Zn in place of Ga at the interface of HfN(111) on GaN(0001), 2.85×10¹⁴ per cm² / DFT-HSE06 (remark: another sort of site lies lower; a lone dopant may differ; an idealized interface; the same calculation in r2SCAN failed its lab check on Si and Ge) / energy relative to the main interface site (in place of Ga, in the interior of GaN): 1.47 eV / energy relative to the main interface site (in place of Ga, in the third atomic layer of GaN): 0.61 eV / energy relative to the main interface site (in place of Ga, in the first atomic layer of GaN): 0.00 eV / energy relative to the main interface site (in place of Hf, in the second atomic layer of HfN): -0.35 eV